Pd3Sn2S2 (I213) by r²SCAN -> density of states within about 0.4 eV of the Fermi level 0.325 states/eV per atom
Cs3H2F (I4/mmm), (100) facet, 8.7 Å film by LDA -> surface energy 0.34 J/m2
Ba2BiI (R-3m), point defect Ca(Ba), 1 in 14 by GGA-PBEsol -> calculated widest gap near the Fermi level 0.780 eV, calculated gap between filled and empty levels 0.780 eV
Y2V2O7 (Fd-3m), point defect Mo(Y), 1 in 8 by r²SCAN -> substitution energy 6.31 eV
Zr2TaC2N (P3m1), (11-20) facet, 9.7 Å film by HSE (remark: doubtful: it includes the strain energy of another functional's geometry) -> surface energy 3.13 J/m2
RuCoNi (I4mm), (100) facet, 10.2 Å film by LDA (remark: doubtful: it includes the strain energy of another functional's geometry) -> surface energy 3.32 J/m2
La2NiSn4 (Amm2) by PET-OMat-S (machine-learned potential) -> volume 26.3 Å³/atom
cinnabar-type mercuric selenide (P3221), point defect Ge(Se), 1 in 12 by HSEsol -> calculated widest gap near the Fermi level 0.591 eV, calculated gap between filled and empty levels 0.591 eV; vs measured: undoped HgSe (F-43m): band gap 0.0 eV (zero-gap material)
orthorhombic UB2C, (001) facet, 4.1 Å film by GGA-PBEsol -> work function 4.56 eV
AlPSiS (P3m1), sheet, 3 layers by r2SCAN+D3(BJ) -> calculated smallest direct gap 0.882 eV
Sc2Zr2Fe2SiGe3 (Cm) by GGA-PBEsol -> density of states within about 0.4 eV of the Fermi level 0.708 states/eV per atom, energy of mixing from ScZrFeGe2 and ScZrFeSi2 in the C2/m structure -18.15 meV/atom
CrRh8, (100) film, about 8 Å thick ({110} on the underlying cubic axes), with Ir for the outermost Rh by HSE -> calculated band gap 0.00 eV
Sn8Ge3Si5 (Pm), Pb substituting for Sn (site 7 of 8), 1 in 16 by HSE (remark: doubtful: it includes the strain energy of another functional's geometry) -> substitution energy 0.52 eV
MgTaRuCo (F-43m), point defect Ni(Co), 1 in 8 by LDA (remark: doubtful: it includes the strain energy of another functional's geometry) -> substitution energy 0.17 eV
Sb2S3 (P-1), Se substituting for S (site 1 of 6), 1 in 24 by rVV10 -> substitution energy 0.35 eV
KAgZrF6 (P312), point defect H(i)^{×}, 27-atom cell by OFR2 -> calculated widest gap near the Fermi level 2.996 eV, calculated gap between filled and empty levels 0.427 eV